DFT results

| Formula | Symmetry | Case | Method | Remark | Result | lab value |
|---|---|---|---|---|---|---|
| GaZr<sub>6</sub>Sb | Pm-3 | - | PET-OMat-S (machine-learned potential) | without LO-TO splitting | highest phonon wavenumber at q = 0 (without LO–TO splitting) 228 cm-1 | - |
| Cu<sub>2</sub>AgPt | P2/m | - | PBEsol | - | electronic DOS in a window of about ±0.2 eV centered on the Fermi energy 0.352 states/eV per atom; ⟨v<sub>F</sub>⟩ 7.073 10⁵ m/s; shear modulus (VRH average) 57.75 GPa; modulus of elasticity (Hill average) 156.5 GPa; Drude plasma energy ħω_p averaged over directions 6.351 eV; mean ρ<sub>0</sub> × λ over crystal directions 9.955 10⁻¹⁶ Ω m² | - |
| Zn<sub>2</sub>Au<sub>2</sub>CaBa | P-3m1 | - | optB88-vdW | without LO-TO splitting | highest phonon wavenumber at q = 0 (without LO–TO splitting) 195 cm-1 | - |
| GaCu<sub>3</sub>Sc<sub>2</sub> | R-3m | - | LDA | - | electronic DOS in a window of about ±0.2 eV centered on the Fermi energy 0.725 states/eV per atom | - |
| SnPtPd<sub>2</sub> | P4/mmm | under biaxial strain of -4.5% in the (001) plane | r2SCAN | - | electronic DOS in a window of about ±0.2 eV centered on the Fermi energy 0.191 states/eV per atom; ⟨v<sub>F</sub>⟩ 3.601 10⁵ m/s; strain energy 61.15 meV atom⁻¹; mean in-plane stress σ<sub>∥</sub> (positive = tensile) -14.83 GPa | - |
| CuAl2BiSe2 | I-4m2, tetragonal | - | HSE06 | - | calculated min. direct gap 0.639 eV | - |
| HfPtCuIn | F-43m | - | PET-OMAD-S (machine-learned potential) | - | lowest optical phonon frequency at Γ (imaginary shown as negative) 88.16 cm-1 | - |
| InGa5As6 | P31m | - | PET-OMat-S (machine-learned potential) | - | shear modulus (VRH average) 33.84 GPa; modulus of elasticity (Hill average) 84.36 GPa; max. Γ phonon freq. (computed cell) 251.0 cm-1; excess enthalpy over a mechanical mixture of P63mc InAs and P63mc GaAs 6.175 meV atom⁻¹; Poisson's ratio ν<sub>H</sub> in the Hill approximation 0.246; Vickers hardness (empirical model) 5.110 GPa | - |
| Ga<sub>2</sub>CuLaAg | I-4m2 | - | MACE-MPA-0 (machine-learned potential) | - | shear modulus (VRH average) 24.69 GPa; modulus of elasticity (Hill average) 66.28 GPa; single-crystal elastic constant C11 109.9 GPa; single-crystal elastic constant C12 36.61 GPa; single-crystal elastic constant C13 62.99 GPa; single-crystal elastic constant C33 85.79 GPa | - |
| BaZnTe2O7 | Ama2 | -2% biaxial strain in the (001) plane | r2SCAN | - | lowest optical phonon frequency at Γ (imaginary shown as negative) 57.56 cm-1 | - |
| GaIn<sub>2</sub>P<sub>3</sub> | I-4m2 | at 4 GPa | HSE06 | - | calculated min. direct gap 1.955 eV | - |
| Mg<sub>2</sub>SeTe | P3m1 | at 4.5 GPa | mBEEF | - | volume 27.3 Å³ per atom | - |
| Ba2AgAu4Sb3 | P-4m2 | - | r2SCAN | - | length of lattice vector a 4.850 Å; c-axis lattice parameter 11.07 Å; mass density 9.794 g cm⁻³; average distance from each atom to its closest neighbor 2.935 Å | - |
| Cu<sub>3</sub>LiO<sub>2</sub> | P2 | - | r2SCAN | - | average of the 2 shortest interatomic distances from the Li site 1.813 Å | - |
| AcCsTeSe | R3m | - | PBEsol | - | lowest optical phonon frequency at Γ (imaginary shown as negative) 46.84 cm-1; average ε<sub>∞</sub> 5.543; static refractive index n(0) averaged over directions 2.354; birefringence Δn (n<sub>e</sub> − n<sub>o</sub>) -0.220 | - |
| HfSiC<sub>2</sub> | Pmn2<sub>1</sub> | - | PBEsol | - | lowest optical phonon frequency at Γ (imaginary shown as negative) 124.5 cm-1 | - |
| Sn<sub>3</sub>Nb<sub>4</sub>Sc<sub>4</sub>Ge | I4mm | - | r2SCAN | - | electronic DOS in a window of about ±0.4 eV centered on the Fermi energy 0.752 states/eV per atom; max. Γ phonon freq. (computed cell) 248.5 cm-1 | - |
| RuZr<sub>3</sub> | Immm | - | SCAN+rVV10 | - | electronic DOS in a window of about ±0.2 eV centered on the Fermi energy 0.925 states/eV per atom; ⟨v<sub>F</sub>⟩ 3.471 10⁵ m/s | - |
| HgKCsO<sub>2</sub> | I4mm | at the lattice parameters of CsRbHgO<sub>2</sub> | HSE06 | - | calculated min. direct gap 3.444 eV | - |
| MoPt2-type VPt2 | Immm | -1.5% biaxial strain in the (010) plane | r²SCAN+SOC | - | electronic DOS in a window of about ±0.2 eV centered on the Fermi energy 0.644 states/eV per atom; ⟨v<sub>F</sub>⟩ 4.855 10⁵ m/s; strain energy 7.021 meV atom⁻¹; mean in-plane stress σ<sub>∥</sub> (positive = tensile) -5.288 GPa | - |
| Au<sub>8</sub>Ni | I4/mmm | - | PBEsol | - | single-crystal elastic constant C33 194.2 GPa; single-crystal elastic constant C44 40.38 GPa; Poisson's ratio ν<sub>H</sub> in the Hill approximation 0.433; polycrystalline longitudinal sound velocity 3.387 km s⁻¹; transverse sound velocity v<sub>t</sub> of the polycrystalline aggregate 1.162 km s⁻¹; Debye temperature from elastic wave velocities 155.1 K | - |
| GaCuRhCa<sub>2</sub> | Imm2 | at 2 GPa | r2SCAN | - | electronic DOS in a window of about ±0.2 eV centered on the Fermi energy 0.476 states/eV per atom | - |
| AlBN2 | Cm | +1% biaxial strain in the (010) plane, other dimensions held | rev-vdW-DF2 | - | strain energy 2.610 meV atom⁻¹; mean in-plane stress σ<sub>∥</sub> (positive = tensile) 4.856 GPa | - |
| SnCs<sub>2</sub>TeO<sub>6</sub> | R3 | - | r²SCAN+D3(BJ) | - | calculated min. direct gap 3.273 eV | - |
| Ni<sub>4</sub>SiAs<sub>3</sub> | P-6m2 | - | PET-OMat-S (machine-learned potential) | - | shear modulus (VRH average) 44.04 GPa; modulus of elasticity (Hill average) 119.7 GPa; single-crystal elastic constant C11 187.1 GPa; single-crystal elastic constant C12 133.9 GPa; single-crystal elastic constant C13 107.3 GPa; single-crystal elastic constant C33 204.8 GPa | - |
| Cu<sub>2</sub>Sc<sub>2</sub>C | R-3m | - | vdW-DF-cx | - | electronic DOS in a window of about ±0.2 eV centered on the Fermi energy 0.426 states/eV per atom | - |
| LiIn3Sb2Te2 | P-4m2 | - | SevenNet-0 (machine-learned potential) | - | volume 35.2 Å³ per atom | - |
| InAgAuPd | I-4m2 | - | optB86b-vdW | - | electronic DOS in a window of about ±0.2 eV centered on the Fermi energy 0.379 states/eV per atom; ⟨v<sub>F</sub>⟩ 9.571 10⁵ m/s | - |
| Ga<sub>5</sub>P<sub>3</sub>As<sub>2</sub> | Cm | at 2 GPa | B3LYP | - | calculated min. direct gap 2.614 eV | GaP0.6As0.4 (alloy, F-43m): smallest direct gap 2.16 eV (polycrystal, 1e+17 carriers per cm³, 300 K, electroreflectance) |
| PtZrTiSe<sub>6</sub> | P312 | - | r²SCAN+rVV10 | - | orientationally averaged effective hole mass (harmonic average) 0.359 m₀ | - |
| NaCsO<sub>2</sub>Cl | Cm | - | r2SCAN | - | volume 22.8 Å³ per atom | - |
| SrGa4Se7 | C2/c | - | PBEsol | - | orientationally averaged effective hole mass (harmonic average) 1.003 m₀; shear modulus (VRH average) 14.28 GPa; modulus of elasticity (Hill average) 37.14 GPa; Poisson's ratio ν<sub>H</sub> in the Hill approximation 0.301; polycrystalline longitudinal sound velocity 3.300 km s⁻¹ | - |